{"formula": "Si3N4 (amorphous, 4.3 NH2 + 4.3 NH per nm²)", "case": "surface Si atom (bonded to 4 N; 2.6 Å below the surface's top heavy atom; one of 12 alike)", "xc": "HSE06 ΔSCF on r2SCAN+rVV10 geometries", "remark": "its lab check passed, but had no case like this; one small patch, and a learned potential made the glass; the surface is metastable, as it has a lower form", "vacuum-referenced Si 2p3/2 core-level binding energy calibrated against one experimental peak [eV]": 105.43, "binding energy offset of the silicon 2p3/2 photoemission peak from the substrate's own peak [eV]": 0.16}
{"formula": "clean (010) face of orthorhombic NiSi (Pnma, shortest axis b)", "case": "surface Si atom (bonded to 4 Ni and Si, and to O of the adsorbate; 0.1 Å above the adsorbate-free surface's top heavy atom) beside intact adsorbed HCOOH, 0.89 nm⁻² coverage", "xc": "r2SCAN ΔSCF on r2SCAN+rVV10 geometries", "remark": "its lab check passed, but had no case like this; the thin slab distorts; the surface is metastable, as it has a lower form", "Si 2p3/2 XPS peak position on a Fermi-referenced binding-energy scale calibrated with one measured line [eV]": 99.88, "binding energy offset of the silicon 2p3/2 photoemission peak from the substrate's own peak [eV]": 0.32, "initial-state Si 2p3/2 chemical shift referenced to the substrate signal [eV]": 0.09, "core-hole screening contribution to the Si 2p3/2 BE shift relative to the substrate signal [eV]": 0.23}
{"formula": "dried amorphous SiO2, with strained, exposed Si and 1.4 free OH per nm²", "case": "Si atom (bonded to 3 C and N; one of 2 alike) of intact adsorbed SiMe3(NHSiMe3), coverage 0.69 per nm²", "xc": "PBEsol ΔSCF on r2SCAN+rVV10 geometries", "remark": "its lab check passed, but had no case like this; one small patch, and a learned potential made the glass; the surface is metastable, as it has a lower form", "silicon 2p3/2 ionisation energy referred to the adsorbate-free surface's vacuum level after calibration against a single measured line [eV]": 107.07, "binding energy offset of the silicon 2p3/2 photoemission peak from the substrate's own peak [eV]": -1.50}
{"formula": "Si(100)-(2×1):F with F–Si–Si–F dimers", "case": "surface Si atom (bonded to 3 Si, and to Cl of the adsorbate; 1.5 Å below the adsorbate-free surface's top heavy atom) beside reacted SiHCl3 (split into Cl2FHSi (with F from the slab, with no bond to the surface) and Cl (on Si)), 0.85 nm⁻² coverage", "xc": "r2SCAN ΔSCF on r2SCAN+rVV10 geometries", "remark": "its lab check passed, but had no case like this; other products may be lower", "silicon 2p3/2 ionisation energy referred to the adsorbate-free surface's vacuum level after calibration against a single measured line [eV]": 106.38, "binding energy offset of the silicon 2p3/2 photoemission peak from the substrate's own peak [eV]": 0.83, "initial-state Si 2p3/2 chemical shift referenced to the substrate signal [eV]": 0.58, "core-hole screening contribution to the Si 2p3/2 BE shift relative to the substrate signal [eV]": 0.25}
{"formula": "clean C54 TiSi2(001) surface", "case": "surface Si atom (bonded to Si and Ti, and to 2 O of the adsorbate; 0.4 Å above the adsorbate-free surface's top heavy atom) beside reacted O2 (split into 2 × O (on Si and Ti)), 0.64 nm⁻² coverage", "xc": "PBEsol ΔSCF on r2SCAN+rVV10 geometries", "remark": "its lab check passed, but had no case like this; the thin slab distorts; the surface is metastable, as it has a lower form; other products may be lower", "Si 2p3/2 XPS peak position on a Fermi-referenced binding-energy scale calibrated with one measured line [eV]": 100.51, "binding energy offset of the silicon 2p3/2 photoemission peak from the substrate's own peak [eV]": 1.35}
{"formula": "(111) surface of TiN with a full oxygen overlayer where the next nitrogen layer would lie and hydrogen on every third oxygen atom", "case": "Si atom (in C7H18NSi, which has no bond to the surface; bonded to N and 3 C) of reacted trimethyl(pyrrolidino)silane (turned into C7H18NSi (with H from the slab, with no bond to the surface)), 1.08 nm⁻² coverage", "xc": "PBEsol ΔSCF on r2SCAN+rVV10 geometries", "remark": "its lab check passed, but had no case like this; an idealized termination; other products may be lower; the hole is probably overscreened in this small cell; a charge-transfer final state, so the main line may lie higher", "Si 2p3/2 XPS peak position on a Fermi-referenced binding-energy scale calibrated with one measured line [eV]": 102.79}
{"formula": "CoSi2(111) without adsorbates, its outer trilayer consisting of one Co plane between two Si planes", "case": "surface Si atom (bonded to 3 Co and 3 Si, and to C of the adsorbate; 0.1 Å below the adsorbate-free surface's top heavy atom) beside intact adsorbed CF3, 0.91 nm⁻² coverage", "xc": "PBEsol ΔSCF on r2SCAN+rVV10 geometries", "remark": "its lab check passed, but had no case like this; at best metastable, as a reacted form is lower", "Si 2p3/2 XPS peak position on a Fermi-referenced binding-energy scale calibrated with one measured line [eV]": 99.23, "binding energy offset of the silicon 2p3/2 photoemission peak from the substrate's own peak [eV]": -0.35}
{"formula": "clean amorphous InGaZnO4 surface", "case": "Si atom (bonded to H and 3 N, and to O of the surface) of intact adsorbed SiH(NMe2)3, 0.86 nm⁻² coverage", "xc": "r2SCAN ΔSCF on r2SCAN+rVV10 geometries", "remark": "its lab check passed, but had no case like this; one small patch, and a learned potential made the glass; at best metastable, as a reacted form is lower; a bond of the surface opens", "silicon 2p3/2 ionisation energy referred to the adsorbate-free surface's vacuum level after calibration against a single measured line [eV]": 107.00}
{"formula": "Ir(111) surface with a 1/4 ML (2×2) oxygen overlayer in fcc hollow sites", "case": "Si atom (in Cl3Si; bonded to 3 Cl, and to O of the surface) of reacted Si2Cl6 (split into Cl2Si (on Ir and O), Cl3OSi (with O from the slab, on Ir) and Cl (on Ir)), 0.98 nm⁻² coverage", "xc": "RPBE ΔSCF on r2SCAN+rVV10 geometries", "remark": "its lab check passed, but had no case like this; other products may be lower", "Si 2p3/2 XPS peak position on a Fermi-referenced binding-energy scale calibrated with one measured line [eV]": 102.91}